Simulation summary

CrTi3Cu2S8 (R-3m, #166), nitrogen dopant on a sulfur site (next to 1 Cu and 3 Ti), 1 in 16 | r²SCAN+rVV10 (remark: not the ground state) | substitution energy: 0.81 eV
zinc-blende gallium nitride (F-43m, #216), manganese dopant on a gallium site, 1 in 16 | HSE06 (remark: doubtful: it includes the strain energy of another functional's geometry) | substitution energy: 2.11 eV
B2 RuV, lutetium dopant on a vanadium site, 1 in 16 | MACE-MPA-0 (machine-learned potential) | substitution energy: -0.44 eV
CrVO4-type aluminum phosphate, germanium dopant on a phosphorus site, 1 in 8 | LDA (remark: doubtful: it includes the strain energy of another functional's geometry) | substitution energy: 5.25 eV
Al3B2P4As (Cm), Si substituting for Al (next to 1 As and 3 P), 1 in 21 | LDA (remark: doubtful: it includes the strain energy of another functional's geometry) | substitution energy: 1.10 eV
AlAu2Hf3 (Fd-3m, #227), silver dopant on a gold site, 1 in 8 | vdW-DF-cx (remark: doubtful: it includes the strain energy of another functional's geometry) | substitution energy: 0.97 eV
ordered CdS0.6Te0.4 (Cm, #8), chlorine dopant on a sulfur site (site 3 of 3), 1 in 9 | r2SCAN | substitution energy: 0.63 eV
Ga6P5As (P31m, #157), nitrogen dopant on a phosphorus site (site 1 of 2), 1 in 15 | r2SCAN | substitution energy: 1.16 eV
NaCu3V4O12 (Im-3), Cd substituting for Cu, 1 in 6 | LDA (remark: doubtful: it includes the strain energy of another functional's geometry) | substitution energy: 0.02 eV
kesterite CZTS, germanium dopant on a zinc site, 1 in 4 | MACE-MPA-0 (machine-learned potential) | substitution energy: 1.84 eV
Cd2ZnTe3 (Cc), I substituting for Te (site 2 of 3), 1 in 18 | r²SCAN+SOC (remark: doubtful: it includes the strain energy of another functional's geometry) | substitution energy: 1.00 eV
Hf2CuNaSe5 (P21/m, #11), magnesium dopant on a copper site, 1 in 4 | PET-OMat-S (machine-learned potential) | substitution energy: -0.61 eV
tungsten digermanide (WGe2) (I4/mmm, #139), bismuth dopant on a tungsten site, 1 in 9 | r²SCAN+rVV10 | substitution energy: 4.75 eV
cubic TiS2 (Fd-3m), Rh substituting for Ti, 1 in 16 | MACE-MPA-0+D3(BJ) (machine-learned potential) | substitution energy: 2.99 eV
Al2GaCu9 (P4/mmm, #123), lead dopant on an aluminum site, 1 in 8 | r²SCAN+SOC (remark: doubtful: it includes the strain energy of another functional's geometry) | substitution energy: 2.29 eV
SnSi6CGe6 (Cm, #8), phosphorus dopant on a germanium site (site 6 of 6), 1 in 18 | r2SCAN | substitution energy: -0.41 eV
Cd4Zn2Se5Te (P3m1), Br substituting for Se (site 2 of 5), 1 in 15 | r2SCAN | substitution energy: 0.96 eV
Zr4LaSe8 (R-3m, #166), tungsten dopant on a zirconium site (site 2 of 2), 1 in 16 | PET-OMat-S (machine-learned potential) | substitution energy: 3.76 eV
Zr2Mg (C2/m, #12), sodium dopant on a zirconium site, 1 in 24 | r2SCAN | substitution energy: 1.47 eV
Tl4SiS4 (Cc), Hg substituting for Tl (site 1 of 4), 1 in 16 | PBEsol (remark: doubtful) | substitution energy: 1.16 eV
ordered Sn0.2Si0.8 (Cm, #8), germanium dopant on a silicon site (site 2 of 5), 1 in 24 | PET-MAD-S 1.6 (machine-learned potential) | substitution energy: -0.02 eV
YMg15 (P-6m2, #187), cadmium dopant on a magnesium site (site 1 of 5), 1 in 45 | LDA (remark: doubtful: it includes the strain energy of another functional's geometry) | substitution energy: -0.33 eV
Ni4Ti3 (R-3, #148), platinum dopant on a nickel site (8-fold site), 1 in 16 | MACE-MPA-0 (machine-learned potential) | substitution energy: -0.85 eV
CrB-type niobium monoboride, iridium dopant on a niobium site, 1 in 14 | r2SCAN | substitution energy: 2.00 eV